First-principles data

formula; system; functional; electron effective mass [mₑ]
BiSbI₆; sheet, -1% uniaxial strain along a shortest lattice vector; LDA; 0.31